Within r2SCAN, LaIn2Ga4 (Cmm2) (remark: doubtful) is found to have a near-Fermi-level density of states (DOS, window half-width ≈ 0.4 eV) of 0.203 states/eV per atom.

I substituting for Se (next to 1 Pd and 2 Pt) in PtPdSe4 (P2/m) (1 in 16) was studied in LDA, where its near-Fermi-level density of states (DOS, window half-width ≈ 0.4 eV) equals 0.388 states/eV per atom.

Within AM05, ordered Ta0.5Nb0.5C (Pmma) is found to have a near-Fermi-level density of states (DOS, window half-width ≈ 0.4 eV) of 0.411 states/eV per atom.

Within PBE, a neutral Cl vacancy in CsScCl3 (P63/mmc) (30-atom cell) is found to have a near-Fermi-level density of states (DOS, window half-width ≈ 0.4 eV) of 0.426 states/eV per atom.

A neutral In monovacancy in La2Ni2In (P4/mbm) (30-atom cell) was studied in PBEsol, where its near-Fermi-level density of states (DOS, window half-width ≈ 0.4 eV) equals 0.722 states/eV per atom.

Within PBE, Ga4N3As (Pmm2) is found to have a near-Fermi-level density of states (DOS, window half-width ≈ 0.4 eV) of 0.076 states/eV per atom.

A neutral Mo monovacancy in HfMoN2 (P-6m2) (32-atom cell) was studied in LDA, where its near-Fermi-level density of states (DOS, window half-width ≈ 0.4 eV) equals 0.448 states/eV per atom.

Within r2SCAN, Zn-site Cu in C15 HfZn2 (Fd-3m) (6.25% Cu) is found to have a near-Fermi-level density of states (DOS, window half-width ≈ 0.4 eV) of 0.894 states/eV per atom.